[DFT (r2SCAN)] Li4Zn3 (space group R-3m), started as C2/m: ρ = 3.668 g/cm3, average nearest-neighbor distance ⟨dNN⟩ = 2.581 angstrom, lattice parameter along the a axis = 4.362 angstrom, cell parameter along the c axis = 18.45 angstrom, minimum distance from Zn to any other atom = 2.575 angstrom
[DFT (PBEsol)] hexagonal Co3 Cu1 (space group P-6m2): ρ = 9.417 g/cm3, average nearest-neighbor distance ⟨dNN⟩ = 2.425 angstrom, lattice parameter along the a axis = 2.461 angstrom, cell parameter along the c axis = 8.079 angstrom, average nearest-neighbor distance at the 12-coordinate Cu site = 2.494 angstrom